First-principles data

Ba2YAuO6 [Fm-3m] by r²SCAN -> lowest q = 0 optical phonon frequency ν_opt (minus sign if imaginary) 61.25 cm⁻¹, average κL at 300 K 6.068 W/mK, average lattice thermal conductivity of the isotopically pure crystal at 300 K 6.091 W/mK
Au₃VSe₄ [P4̄3m, no. 215], ε_biax = +0.75% in the (110) plane by PET-MAD-S 1.6 (machine-learned potential) -> lowest q = 0 optical phonon frequency ν_opt (minus sign if imaginary) 19.09 cm⁻¹